DFT results

formula & space group & system & theory & result \\
\hline
Zn2GeSi2O8 & C2/m & Sb substituting for Si, 10% Sb & RS-DDH & calculated gap between filled and empty levels 2.605 eV; net spin moment of the cell 1 μB; largest spin moment on one atom 0.223 μB \\
NbTe4 & C2/c & - & HSE03 & calculated gap between filled and empty levels 0.000 eV \\